Simulation summary

We ran PBE on GaAl$_2$Sb$_3$ (No. 156) (under 4 GPa pressure) and found that its softest optical mode frequency at q = 0 (negative if unstable) is 43.25 1/cm.
We ran PET-OMat-S (machine-learned potential) on In$_5$GaP$_6$ (No. 156) and found that its softest optical mode frequency at q = 0 (negative if unstable) is 35.33 1/cm.
We ran GFN1-xTB (tight binding) on GeSi3 (C2) (-1.5% biaxial strain in the (001) plane) and found that its softest optical mode frequency at q = 0 (negative if unstable) is 68.78 1/cm.
When Y$_2$O$_3$ (No. 160) is calculated with PBEsol, the softest optical mode frequency at q = 0 (negative if unstable) is 105.5 1/cm.
We ran LDA on RuSi2 (Fm-3m) and found that its softest optical mode frequency at q = 0 (negative if unstable) is 267.1 1/cm.
We ran PET-MAD-S 1.6 (machine-learned potential) on ordered HgS$_{0.8}$Se$_{0.2}$ (No. 160) and found that its softest optical mode frequency at q = 0 (negative if unstable) is 16.40 1/cm.
We ran MACE-MPA-0 (machine-learned potential) on ordered Mg$_{0.5}$Cd$_{0.25}$Zn$_{0.25}$O (No. 99) (+1.6% [110] uniaxial strain) and found that its softest optical mode frequency at q = 0 (negative if unstable) is 81.36 1/cm.
We ran PBE on HgZn2SeTe2 (I-4m2) and found that its softest optical mode frequency at q = 0 (negative if unstable) is 27.13 1/cm.
We ran PET-OMAD-S (machine-learned potential) on PVO$_4$ (No. 88) and found that its softest optical mode frequency at q = 0 (negative if unstable) is 76.06 1/cm.
When CuAlO2 (P3m1) is calculated with PBE, the softest optical mode frequency at q = 0 (negative if unstable) is 47.99 1/cm.
When LiMg2Pt (Fm-3m) (+1% biaxial strain in the (001) plane) is calculated with PET-OMAD-S (machine-learned potential), the softest optical mode frequency at q = 0 (negative if unstable) is 154.4 1/cm.
We ran PBE on NaBiS$_2$ (No. 166) and found that its softest optical mode frequency at q = 0 (negative if unstable) is 80.91 1/cm.
We ran PET-OMAD-S (machine-learned potential) on Ge4S3Se (R-3m) and found that its softest optical mode frequency at q = 0 (negative if unstable) is -88.27 1/cm.
When elpasolite K$_2$NaFeF$_6$ is calculated with PBE, the softest optical mode frequency at q = 0 (negative if unstable) is -46.32 1/cm.
We ran SevenNet-0 (machine-learned potential) on Fe$_2$CoPdB$_2$ (No. 8) and found that its softest optical mode frequency at q = 0 (negative if unstable) is 125.0 1/cm.
We ran SevenNet-l3i5+D3(BJ) (machine-learned potential) on K$_3$Cl$_2$I (No. 187) and found that its softest optical mode frequency at q = 0 (negative if unstable) is 47.40 1/cm.